Computed values

Calculations on gaseous CHF2CN (name: difluoroacetonitrile) with ωB97M-V//ωB97X-D3(BJ) yield a N 2p character of the orbital vacated on vertical ionization of 45 %, a C 2p character of the orbital vacated on vertical ionization of 38 %, a H 1s character of the orbital vacated on vertical ionization of 7 %, a F 2p character of the orbital vacated on vertical ionization of 6 %, a proportion of the orbital losing an electron on vertical ionization that is not described by the free atoms' occupied shells of 4 % and a r_rms (ionized orbital, vertical ionization) of 1.4 Å.
Calculations on gaseous NEt3 (name: triethylamine) with ωB97M-V//ωB97X-D3(BJ) yield a N 2p character of the orbital vacated on vertical ionization of 67 %, a H 1s character of the orbital vacated on vertical ionization of 16 %, a C 2p character of the orbital vacated on vertical ionization of 10 % and a r_rms (ionized orbital, vertical ionization) of 1.6 Å.
Calculations on gaseous SnMe(NH2)3 (name: triamido(methyl)tin) with ωB97M-V//ωB97X-D3(BJ) yield a N 2p character of the orbital vacated on vertical ionization of 98 % and a r_rms (ionized orbital, vertical ionization) of 2.1 Å.
With ωB97M-V//ωB97X-D3(BJ), we obtain for gaseous Zn(OH)(iPr-amd) (name: (N,N'-diisopropylacetamidinato)(hydroxo)zinc) a N 2p character of the orbital vacated on vertical ionization of 86 %, a C 2p character of the orbital vacated on vertical ionization of 7 % and a r_rms (ionized orbital, vertical ionization) of 1.9 Å.
With ωB97M-V//ωB97X-D3(BJ), we obtain for gaseous SiCl3(NCO) (name: trichloro(isocyanato)silane) a N 2p character of the orbital vacated on vertical ionization of 41 %, a Cl 3p character of the orbital vacated on vertical ionization of 34 %, an O 2p character of the orbital vacated on vertical ionization of 23 % and a r_rms (ionized orbital, vertical ionization) of 2.2 Å.
Calculations on gaseous NEtMe (name: ethylmethylaminyl radical) with ωB97M-V//ωB97X-D3(BJ) yield a N 2p character of the orbital vacated on vertical ionization of 74 %, a H 1s character of the orbital vacated on vertical ionization of 21 %, a C 2p character of the orbital vacated on vertical ionization of 4 % and a r_rms (ionized orbital, vertical ionization) of 1.4 Å.
With ωB97M-V//ωB97X-D3(BJ), we obtain for gaseous ZrCl3(NSi2H6) (name: trichloro(disilylamido)zirconium) a N 2p character of the orbital vacated on vertical ionization of 60 %, a H 1s character of the orbital vacated on vertical ionization of 24 %, a Cl 3p character of the orbital vacated on vertical ionization of 8 %, a Zr 4d character of the orbital vacated on vertical ionization of 4 % and a r_rms (ionized orbital, vertical ionization) of 2.0 Å.
With ωB97M-V//ωB97X-D3(BJ), we obtain for gaseous MeCH=NH (name: ethanimine) a N 2p character of the orbital vacated on vertical ionization of 66 %, a H 1s character of the orbital vacated on vertical ionization of 14 %, a N 2s character of the orbital vacated on vertical ionization of 11 %, a C 2p character of the orbital vacated on vertical ionization of 6 % and a r_rms (ionized orbital, vertical ionization) of 1.3 Å.